Calculated properties

Task: estimate the MACE-MPA-0 (machine-learned potential) result for Sc6TeO4 (C2/m) (remark: without LO-TO splitting).
Answer: highest-frequency Γ mode without LO–TO splitting 359 cm^-1

Task: estimate the SOGGA result for Ba₂SiO₂S₂ (P2₁/m) (remark: doubtful: it includes the strain energy of another functional's geometry).
Answer: ΔEf -2.4 eV per atom

Task: estimate the SCAN result for Al₃Se₃S (R3̄m).
Answer: density of electronic states g(E) within roughly 0.4 eV on either side of the Fermi level 0.250 states/eV per atom

Task: estimate the r2SCAN-L result for Mo₂Co₅Rh (Amm2) (under biaxial strain of +3% in the (010) plane).
Answer: density of electronic states g(E) within roughly 0.2 eV on either side of the Fermi level 0.747 states/eV per atom, spin polarization ratio near the Fermi energy 11.26 % and largest atomic spin magnetic moment 0.753 μB

Q: What does LDA give for Cu₂C₃S₃ (P1̄)?
A: The density of electronic states g(E) within roughly 0.4 eV on either side of the Fermi level is 0.247 states/eV per atom.

Q: What does GGA-PBEsol give for FeMnPtPd₂Ni₃ (Pm) (at 6 gigapascals)?
A: The density of electronic states g(E) within roughly 0.2 eV on either side of the Fermi level is 0.950 states/eV per atom, the spin polarization ratio near the Fermi energy is -46.92 % and the largest atomic spin magnetic moment is 3.350 μB.

Task: estimate the LDA result for AuS (P2₁/c) (remark: doubtful: it relaxed to a cell whose proportions differ from the given one's by over 8%).
Answer: ΔEf -0.1 eV per atom

Q: What does GGA-PBEsol give for PdNi3Au3In3 (P3m1) (-2.4% biaxial strain in the (0001) plane)?
A: The atomic volume is 16 A^3/atom.

Task: estimate the SevenNet-l3i5 (machine-learned potential) result for LiSr2CuO4 (P4/mmm).
Answer: isotropic shear modulus μ (Hill approximation) 51.35 GPa, E_VRH 127.2 GPa, c11 214.8 GPa, c12 31.12 GPa, c13 22.86 GPa and c33 155.4 GPa

Task: estimate the r²SCAN result for K2PdHg2Cl8 (C2/m) (+3% biaxial strain in the (100) plane) (remark: doubtful).
Answer: effective mass of electrons 1.72 m_0

Q: What does GGA-PBEsol give for Ag₄Cd₂SiGeS₈ (Pm) (under biaxial strain of +1% in the (001) plane)?
A: The reciprocal of the direction-averaged inverse hole effective mass is 0.426 m_0, the strain energy is 1.032 meV/atom and the ⟨σ∥⟩ (tension positive) is 0.798 GPa.

Q: What does HSE06+D3 give for Pt₃NiS₈ (R3̄m)?
A: The calculated band gap is 0.9 eV.

Q: What does GGA-PBEsol give for Ba₂CaRuO₆ (I4/m) (remark: not the ground state)?
A: The density of electronic states g(E) within roughly 0.2 eV on either side of the Fermi level is 0.531 states/eV per atom, the spin polarization ratio near the Fermi energy is 80.37 % and the largest atomic spin magnetic moment is 1.176 μB.

Q: What does r²SCAN give for H₄Hg₂N₂BrCl (Pmm2) (under biaxial strain of +2.4% in the (001) plane)?
A: The calculated band gap is 2.6 eV.

Task: estimate the BEEF-vdW result for ordered NbSn₁.₅Ge₀.₅ (Fdd2).
Answer: density of electronic states g(E) within roughly 0.4 eV on either side of the Fermi level 0.533 states/eV per atom

Q: What does WC give for Au₂CuAl₄ (C2/m) (at 1 gigapascals)?
A: The density of electronic states g(E) within roughly 0.2 eV on either side of the Fermi level is 0.286 states/eV per atom.

Q: What does HSE06+D3 give for C₄H₈N₃O₄P (P1)?
A: The calculated lowest direct band-gap energy E_dir is 4.698 eV.

Task: estimate the HSE result for Mg₃ZnN₂O (P4/mmm) (remark: without LO-TO splitting).
Answer: highest-frequency Γ mode without LO–TO splitting 752 cm^-1

Q: What does rVV10 give for C₄H₅BrN₂O (P1̄) (under biaxial strain of -3% in the (001) plane) (remark: doubtful)?
A: The effective mass of electrons is 3.27 m_0.

Q: What does GGA-PBEsol give for GaO (P4₁2₁2)?
A: The c33 is 200.0 GPa, the c44 is 41.16 GPa and the VRH Poisson's ratio is 0.344.

Q: What does r²SCAN give for Pb₂SnCdTe₄ (R3m) (R3m configuration, 20% heteroatomic pairs)?
A: The ρ_calc is 7.391 g cm⁻³ and the ⟨dNN⟩ is 3.163 angstrom.

Task: estimate the HSE06+D3 result for TlInCl₆ (C2) (-3.6% biaxial strain in (001), no Poisson relaxation).
Answer: calculated lowest direct band-gap energy E_dir 3.957 eV, strain energy 13.08 meV/atom and ⟨σ∥⟩ (tension positive) -2.212 GPa

Task: estimate the HSE12s result for MgHgMn₂Te₄ (R3m) (remark: not the ground state).
Answer: calculated band gap 1.3 eV

Q: What does r2SCAN+SOC give for AgCu2In4 (R-3m)?
A: The atomic volume is 21 A^3/atom.